4H-CSi, P_C, polytype 4H, cubic (k) C site, charge state +1, N_def = 1E20 cm^-3, carrier scattering of phonons omitted by PBEsol (partly with r2SCAN force constants) + T-matrix and Boltzmann transport (remark: the same calculation in r2SCAN missed its lab check on dopants that give free carriers) => average phonon-defect scattering rate at 2 THz due to the mass difference only 0.039 ns⁻¹, average phonon-defect scattering rate at 3 THz due to the mass difference only 0.21 ns⁻¹, average phonon-defect scattering rate at 4 THz due to the mass difference only 0.78 ns⁻¹, average phonon-defect scattering rate at 6 THz due to the mass difference only 6.4 ns⁻¹, average phonon-defect scattering rate at 8 THz due to the mass difference only 29 ns⁻¹, average phonon-defect scattering rate at 12 THz due to the mass difference only 15 ns⁻¹
alpha-Al2O3, Co_Al, neutral defects at 1e20 cm⁻³ by HSE06 (partly with r2SCAN force constants) + T-matrix and Boltzmann transport (remark: the same calculation in r2SCAN missed its lab check) => average phonon-defect scattering rate at 2 THz due to the mass difference only 0.12 ns⁻¹, average phonon-defect scattering rate at 3 THz due to the mass difference only 0.73 ns⁻¹, average phonon-defect scattering rate at 4 THz due to the mass difference only 3.3 ns⁻¹, average phonon-defect scattering rate at 6 THz due to the mass difference only 58 ns⁻¹, average phonon-defect scattering rate at 8 THz due to the mass difference only 76 ns⁻¹, average phonon-defect scattering rate at 12 THz due to the mass difference only 34 ns⁻¹